First-principles data

According to DFT-r2SCAN, Cr2MoO9 (P4/mmm) has a DOS near E$_{F}$ (about ±0.4 eV) of 0.447 states/eV per atom. According to DFT-PBE, NbTi$_{3}$O$_{8}$ (Immm) (-1.5% biaxial strain in (001), no Poisson relaxation) (remark: doubtful: the average over energy may be far from the value at the Fermi level itself, and can even change the other way) has a DOS near E$_{F}$ (about ±0.4 eV) of 0.340 states/eV per atom.